Calculated properties

Formula	Space group	System	Theory	Remark	Result
TiCo6Ge6	P6/mmm	-	PET-OMat-S (machine-learned potential)	-	V/N 13.0 Å³ per atom
ScGaN2 (scandium gallium nitride)	P3m1	(11-20) slab, 6.7-Å-thick slab	DFT-r2SCAN	-	computed band gap 2.33 eV
intermetallic VAlBi	P3_112	-	TPSS	-	net spin moment 0.30 Bohr magnetons per atom
tetrapalladium sulfide(100) surface	P-42_1c	7.7-Å-thick slab	DFT-PBE	doubtful: it includes the strain energy of another functional's geometry	surface energy γ 1.17 J/m²
cubic perovskite STO	-	neutral Sr vacancy defect, supercell of 35 atoms	DFT-PBEsol	-	mean outward displacement of first-shell atoms from the defect site 0.077 Å; greatest distance moved by any host atom 0.091 Å
Ti3Se4	P63/m	(0001) surface, 3.6 Å film	DFT-PBE	-	density of states N(E) averaged over approximately EF ± 0.2 eV 0.870 states/eV per atom
WSiC2	P63mc	-	DFT-PBE	-	density of states N(E) averaged over approximately EF ± 0.2 eV 0.463 states/eV per atom; Hill shear modulus 97.01 GPa; VRH-averaged elastic modulus E 253.9 GPa; single-crystal elastic constant C11 387.4 GPa; single-crystal elastic constant C12 136.3 GPa; single-crystal elastic constant C13 122.5 GPa
D019 MgCd3	-	-	AM05	doubtful	density of states N(E) averaged over approximately EF ± 0.4 eV 0.286 states/eV per atom
Sn2Si3C4Ge	P3m1	substitutional P impurity at the C site (next to 3 Si and 1 Sn), on 1 of 16 sublattice sites	DFT-PBE	-	lattice parameter along the a axis 3.480 Å; unit cell dimension c 14.50 Å; ⟨dNN⟩ (dopant site, 4-fold coordination) 2.435 Å; atomic volume change ΔΩ/Ω0 2.827 %
Ge4S2SeTe	-	two-dimensional crystal	r²SCAN+rVV10	doubtful	valence band maximum below the vacuum level 4.35 eV
B2 RuAl	Pm-3m	neutral Ru vacancy, 32-atom cell	DFT (LDA)	-	density of states N(E) averaged over approximately EF ± 0.4 eV 0.746 states/eV per atom
intermetallic CaBi2(001) surface	Cmcm	11.3-Å-thick slab	SevenNet-0 (machine-learned potential)	-	surface energy γ 0.32 J/m²